1. Si dangling bond with two Ge back bonds and one O back bond near the interface between a HfO₂/SiO₂ stack and Si₀.₇₅Ge₀.₂₅(001) strained to the Si lattice constant, 0.4 Å into the Si0.75Ge0.25 from interface 4, the lower (001) face of Si0.75Ge0.25 against SiO2, total charge 0, reaction: Si• + HF → Si-F + H: LC-ωPBE (remark: one path at one site in one model; the molecule starts bonded to another atom; the released atom ends up bonded, not free; an end point may not be fully relaxed; the path dips below its start; not checked against measurements) reaction energy -1.29 eV
2. IrO₂ (space group P4₂/mnm), titanium diffusion via vacancies, on Ir's site, paired with a vacancy of Ir: PBEsol on r2SCAN geometries (remark: not checked against measurements; a lower path may be missing; activation energies built on it missed their lab check) diffusion barrier along [001] 4.88 eV, upper bound on the migration barrier for three-dimensional diffusion 4.88 eV, highest transition-state energy among the impurity hops, referenced to the ground-state impurity–vacancy complex 2.48 eV
3. Pca2₁ ZrO₂ with Ba on 3.12% and W on 3.12% of the cation sites, stress-free, one quasi-random Zr30BaWO64 cell, single domain, axis 1 the long one and 3 along the polarization as counted from fluorite: r2SCAN+rVV10 (remark: not checked against measurements) effective piezoelectric coefficient d33,f of a clamped film along c -6.35 pm/V
4. a 4-atom Sn cluster on Si(100)-(2×1), with one H on each dimer atom, lowest form found, unreacted with the surface: r2SCAN+rVV10 (remark: this method missed its lab check; rests on an intact structure that is metastable against reacting with the surface) cohesive energy per atom of the adsorbed cluster, including its bonding to the surface, vs. free atoms (positive = bound) 2.43 eV, fragmentation energy into adsorbed clusters of 2 and 2 atoms 2.05 eV
5. initially bare CoSi2(111), ending in a Si-Co-Si trilayer, after adsorbing 3.6 O per nm², reaction 1/2 O2(g) → O(surface), 1.10 nm² cell: r2SCAN+rVV10 (remark: not checked against measurements; a rebuilt layer, which a real surface needn't reach) mean ΔE_rxn from zero up to this coverage -3.69 eV, mean energy of reaction for raising the coverage from 0.9 per nm² to this value -4.01 eV
6. In-Ga-Zn oxide (amorphous, 1:3:6 metal atomic ratio), O atom (bonded to 1 In, 1 Ga and 1 Zn; to 1 In, 2 Ga and 1 Zn without the defect; 3.02 Å from the defect) at interstitial H (charge +1; as a hydroxyl; nearest metals Zn at 2.4 Å, Zn at 2.4 Å, Zn at 2.5 Å, Ga at 2.6 Å and Zn at 2.6 Å): HSE06 on r2SCAN geometries (remark: such values missed their lab check; a learned potential made the glass) ¹⁷O quadrupole coupling constant (C_Q) 4.22 MHz
7. F out-diffusion at the Mo(111) surface, the most weakly bound atom of an adsorbed layer of 5.8 F atoms/nm² (3 per cell), with the others left on the surface, from its most stable site 2.15 to 4.3 Å deep to that up to 2.15 Å deep: RPBE + harmonic transition-state theory on rescaled rev-vdW-DF2 geometries and vibrations (remark: not checked against measurements) log10 of the rate coefficient in 1/s at 200 °C 9.9, log10 of the rate coefficient in 1/s at 300 °C 10.4, log10 of the rate coefficient in 1/s at 400 °C 10.8
8. alpha-AlF₃ (011̄2), 6-fold coordinated site, reaction Al* + 3 F* + 2 HBr(g) → Al vacancy + AlFBr2(g) + 2 HF(g) at a top Al atom (originally bonded to 6 F), 1.92 nm² cell: RPBE//r2SCAN+rVV10 (remark: r2SCAN+rVV10 missed its lab check on which materials etch) overall reaction energy, normalized per atom removed 3.71 eV